DFT results

We ran r²SCAN+rVV10 on the (100) surface of InGa2Cl7 in Pna21 (ending in Cl over Cl, Cl and InGa, from the bulk band edges) and found that its ionization potential is 6.95 eV.